## Ga5FeOs4 in P4/mmm, -1.6% biaxial strain in the (110) plane
r2SCAN-L results
near-Fermi-level density of states (DOS, window half-width ≈ 0.2 eV): 0.766 states/eV per atom
electron spin polarization in an energy window around EF: -17.05 %
maximum atom-resolved spin moment: 1.643 Bohr magnetons

## NiCoTi2Si2 in R3m, +3% biaxial strain in the (0001) plane
DFT-PBEsol results
remark: doubtful: the average over energy may be far from the value at the Fermi level itself, and can even change the other way
near-Fermi-level density of states (DOS, window half-width ≈ 0.2 eV): 0.827 states/eV per atom

## InRbTe in Cmcm
DFT-PBEsol results
near-Fermi-level density of states (DOS, window half-width ≈ 0.2 eV): 0.080 states/eV per atom

## AgSiBi2Te4 in P2/m, at 2 GPa
DFT-PBEsol results
near-Fermi-level density of states (DOS, window half-width ≈ 0.2 eV): 0.440 states/eV per atom

## Pd2Nb in Immm, +2.4% biaxial strain in the (001) plane, other dimensions held
DFT (LDA) results
near-Fermi-level density of states (DOS, window half-width ≈ 0.2 eV): 0.667 states/eV per atom
average Fermi velocity: 5.052 10⁵ m/s

## In5CdPd2 in Amm2, at 2 GPa
DFT-PBEsol results
near-Fermi-level density of states (DOS, window half-width ≈ 0.2 eV): 0.305 states/eV per atom

## PtU2C2 in I4/mmm
DFT-PBEsol results
near-Fermi-level density of states (DOS, window half-width ≈ 0.2 eV): 1.770 states/eV per atom
electron spin polarization in an energy window around EF: 65.64 %
VRH shear modulus G: 55.39 GPa
Young's modulus (Voigt–Reuss–Hill average): 151.2 GPa
stiffness matrix element C11: 231.2 GPa
stiffness matrix element C12: 174.3 GPa

## Rh5Cr in P4/mmm, -2.4% uniaxial strain along [100]
r2SCAN+rVV10 results
near-Fermi-level density of states (DOS, window half-width ≈ 0.2 eV): 1.078 states/eV per atom

## CuThSbO in P4/nmm
BEEF-vdW results
near-Fermi-level density of states (DOS, window half-width ≈ 0.2 eV): 0.072 states/eV per atom

## SnAgAu4 in C2/m
DFT-r2SCAN results
near-Fermi-level density of states (DOS, window half-width ≈ 0.2 eV): 0.238 states/eV per atom

## Bi2Cr2Ra in I4/mmm
DFT-r2SCAN results
near-Fermi-level density of states (DOS, window half-width ≈ 0.2 eV): 0.489 states/eV per atom
maximum atom-resolved spin moment: 3.983 Bohr magnetons

## Zr3PdNiCuAl3 in P-6, +1.5% biaxial strain in the (11-20) plane
DFT-r2SCAN results
near-Fermi-level density of states (DOS, window half-width ≈ 0.2 eV): 0.552 states/eV per atom
elastic strain energy: 4.984 meV per atom
average in-plane normal stress (+ tensile, − compressive): 3.042 GPa

## GaTi3C in Pm-3m, -3% biaxial strain in the (001) plane
r2SCAN-L results
near-Fermi-level density of states (DOS, window half-width ≈ 0.2 eV): 0.653 states/eV per atom
elastic strain energy: 33.41 meV per atom
average in-plane normal stress (+ tensile, − compressive): -13.13 GPa

## 2H-niobium disulfide, +2.25% biaxial strain in the (0001) plane, other dimensions held
N12 results
near-Fermi-level density of states (DOS, window half-width ≈ 0.2 eV): 1.023 states/eV per atom

## NbOF2 in P4/mmm
DFT-PBEsol results
near-Fermi-level density of states (DOS, window half-width ≈ 0.2 eV): 0.442 states/eV per atom
average Fermi velocity: 4.609 10⁵ m/s
VRH shear modulus G: 56.50 GPa
Young's modulus (Voigt–Reuss–Hill average): 149.8 GPa
stiffness matrix element C11: 315.5 GPa
stiffness matrix element C12: 20.74 GPa

## molybdenum disilicide in P4/mmm, on the lattice of FeSi2
HSEsol results
near-Fermi-level density of states (DOS, window half-width ≈ 0.2 eV): 0.363 states/eV per atom
average Fermi velocity: 5.952 10⁵ m/s

## CuSnBi in R-3m, at 1.5 GPa
HLE17 results
remark: doubtful
near-Fermi-level density of states (DOS, window half-width ≈ 0.2 eV): 0.371 states/eV per atom

## VMn4Mo5 in P4/mmm
PBEsol+SOC results
near-Fermi-level density of states (DOS, window half-width ≈ 0.2 eV): 1.278 states/eV per atom

## ordered Mg0.5Zn0.5Pt3 in Fm-3m, -2.4% biaxial strain in the (111) plane, other dimensions held
WC results
near-Fermi-level density of states (DOS, window half-width ≈ 0.2 eV): 0.821 states/eV per atom

## NiTa7 in I4/mmm, on the lattice of V7Ni
DFT-PBEsol results
near-Fermi-level density of states (DOS, window half-width ≈ 0.2 eV): 0.583 states/eV per atom

## InSn4AuSb4 in P2, at 6 GPa
optB88-vdW results
near-Fermi-level density of states (DOS, window half-width ≈ 0.2 eV): 0.474 states/eV per atom

## ordered Zr0.75Ti0.25As in P3m1, at 7.5 GPa
optB88-vdW results
near-Fermi-level density of states (DOS, window half-width ≈ 0.2 eV): 0.340 states/eV per atom

## Pd4Au in Immm
DFT-HSE06 results
remark: doubtful: it relaxed to a cell whose proportions differ from the given one's by over 8%
near-Fermi-level density of states (DOS, window half-width ≈ 0.2 eV): 0.959 states/eV per atom
energy difference ΔE with respect to the I4/mmm phase: -8.28 meV per atom

## MgSr3O in Pm-3m
DFT-HSE06 results
near-Fermi-level density of states (DOS, window half-width ≈ 0.2 eV): 0.516 states/eV per atom